At the r²SCAN+U level, MgCrF6 (R-3) shows an energy required to liberate one F2 molecule of 2.37 eV per molecule and a first-stage gravimetric F2 release capacity of 10 %. At the DFT-r2SCAN level, MgTa2Mn (P4/nmm) shows a signed distance to the hull of all other phases (positive above) of 33 meV per atom and a cohesive energy Ec of 5.25 eV atom⁻¹. At the DFT-r2SCAN level, ZnNbN (Amm2) shows a magnetization M of 0.00 μB/atom. At the DFT-r2SCAN level, BaCo2SnN2 (P-1) shows an E_f of -0.27 eV atom⁻¹. At the DFT-r2SCAN level, ScWCu2C (R-3m) shows a computed band gap Eg of 0.00 eV. At the r²SCAN+rVV10 level, MoCoPd3P5 (P21) shows a mean atomic volume of 14.3 Å³ per atom. According to r²SCAN+rVV10, a (210)-oriented surface of fluorite-type lead(IV) oxide (remark: perhaps lowered by a distortion) has a surface energy of 1.04 J/m^2. At the r²SCAN+rVV10 level, BaWC2 (Cm) shows an E_f of -0.04 eV atom⁻¹. At the DFT-r2SCAN level, GdZn3O4 (P21/m) (remark: the magnetic order is undecided) shows a largest atomic magnetic moment of 6.86 μ_B, a saturation magnetisation μ_0M_s of 0.00 T, an abs(P(EF)) of 0.00 % and an energy change from FM to the most stable non-FM ordering of -4 meV per magnetic atom. According to DFT-r2SCAN, Cu2IrO4 (P2/m) has a mean atomic volume of 11.0 Å³ per atom. According to r²SCAN+rVV10, Ag4PtSe3 (P-1) has an E_f of -0.17 eV atom⁻¹. At the r²SCAN+U+rVV10 level, Tl3FeI5 (P21/m) shows an E_f of -0.59 eV atom⁻¹. According to DFT-PBEsol, NbMnGe (P-62m) has a magnetization M of 0.13 μB/atom. At the G0W0 with spin-orbit coupling level, MgAl2SbAsSe4 (R-3m) shows a computed band gap Eg of 0.46 eV. According to DFT-r2SCAN, YGaMoO6 (Pna21) has a magnetization M of 0.00 μB/atom. At the PBEsol+DMFT at 600 K with a fixed double counting, paramagnetic level, Mn2FeS3 (I-4m2) (double counting: fixed, bands: pbesol, kelvin: 600) shows a paramagnetic DMFT band gap of 0.0 eV, a largest long-lived local moment along one axis in paramagnetic DMFT of 4.39 μ_B and a largest instantaneous local magnetic moment along one axis from DMFT of 4.45 μ_B. According to r²SCAN+rVV10, Rh2GeS5 (P-1) has an E_f of -0.44 eV atom⁻¹. At the r²SCAN+rVV10 level, AgPb3Se3Br (Pm-3m) shows a compression modulus of 51 GPa. According to DFT-r2SCAN, Co8Ir2Pd9Sn (P4/mmm) has an E_f of -0.09 eV atom⁻¹. According to DFT-r2SCAN, Sn3Ge2 (P-3) has a crystallographic density Dx of 5.51 g/cm³, a signed distance to the hull of all other phases (positive above) of 38 meV per atom, a cohesive energy Ec of 3.47 eV atom⁻¹ and a DOS(EF) of 0.14 per eV per atom. At the r²SCAN+rVV10 level, cubic GeTe (Fm-3m) shows a magnetization M of 0.00 μB/atom. Experimentally, Fe2O3 (spinel, Fd-3m) has a saturation magnetisation of 0.524 T (cation-deficient spinel, varies with heat treatment and atmosphere). Experimentally, Fe2O3 (α, R-3c) has an ordered moment of 4.9 μB (for Fe). At the r²SCAN+U+rVV10 level, iron sesquioxide (C2/m) shows a largest atomic magnetic moment of 3.91 μ_B, a saturation magnetisation μ_0M_s of 0.00 T and an energy change from FM to the most stable non-FM ordering of -284 meV per magnetic atom. According to DFT-r2SCAN, BaTi5Al3 (P21/m) has an E_f of -0.22 eV atom⁻¹. At the DFT-r2SCAN level, Co4PdS5 (I-4) shows a magnetization M of 0.00 μB/atom.